DFT results

[GGA-PBEsol] zinc-blende gallium nitride, biaxially strained by +2.4% in the (110) plane, cell otherwise fixed: lowest Γ-point phonon frequency excluding acoustic modes (imaginary reported as negative) = 485.0 cm^-1
[LDA] Be2Ir4GaAl (R-3m) (remark: doubtful: it includes the strain energy of another functional's geometry): formation energy from the elements = -0.60 eV atom⁻¹